DFT results

formula & space group & case & functional & remark & surface energy σ [J/m^2] \\
\hline
monoclinic CoGe & C2/m & (100) surface, 17.1 Å film & MS2 & doubtful: it includes the strain energy of another functional's geometry & 2.12 \\
gamma′-TaCo$_3$(111) & - & 6.2 Å film & EAM (force field) & - & 2.08 \\
CuPt-ordered InGaAs$_2$(11-20) & R3m, no. 160 & 6.3 Å film & PBEsol & doubtful: it includes the strain energy of another functional's geometry & 0.62 \\
LiI & Fm-3m & (110) surface, 8.4 Å film & PET-MAD-S 1.6+D3(BJ) (machine-learned potential) & - & 0.31 \\